Simulation summary

baddeleyite-type hafnium(IV) oxide, F–vacancy complex (F_O–Va_Hf), charge -3, on the O site with 3 Hf at 2.04 to 2.14 Å, atom: Hf with 6 O at 2.05 to 2.23 Å and 1 F at 2.16 Å, 2.2 Å from the defect by PBEsol ΔSCF on r2SCAN geometries (remark: such values missed their lab check, which had only other elements; the frozen core may make Hf's shifts 10 to 20% too large) → Hf 4f binding energy shift with respect to the pristine bulk -0.38 eV
amorphous HfO2/amorphous SiO2 heterostructure, Hf atom (bonded to 6 O at 1.95 to 2.36 Å and 1 F at 2.09 Å; bonded to the added F; 1.4 Å into the amorphous HfO2 from the interface) at an O vacancy with added F (charge -1; 1.6 Å into the amorphous HfO2 from the interface) in a stack by HSE06 ΔSCF (remark: atoms' shifts narrowly missed their lab check; one small model of the interface; includes a wider rearrangement of the stack; atoms move off their sites; the frozen core made Hf's shifts 21% too large in test molecules) → Hf 4f core-level shift (CLS) referenced to the same atom in the defect-free cell 0.02 eV
TiN(001)/a-HfO2/TiN(001) stack with 5.2 extra O atoms per nm², Hf atom (bonded to 7 O at 2.04 to 2.35 Å; 2.8 Å from the defect's centre; 3.5 Å into the amorphous HfO2 from the electrode's outer plane) at H on O's site (2.6 Å into the amorphous HfO2 from the electrode's outer plane) in a stack by r2SCAN ΔSCF (remark: atoms' shifts narrowly missed their lab check; one small model of the interface; the stack has a lower, rebuilt form; atoms move off their sites; a final state screened by an electron from the metal, up to 1 eV under the poorly screened one; the shift's zero is unsure by a few tenths of an eV; the frozen core made Hf's shifts 21% too large in test molecules) → Hf 4f core-level shift relative to the mean binding energy 3 to 5.5 Å from the metal in defect-free amorphous HfO2 0.51 eV